When Bi2OSe2 [Cmc2_1] is calculated with GGA-PBEsol, the bulk modulus is 46 GPa.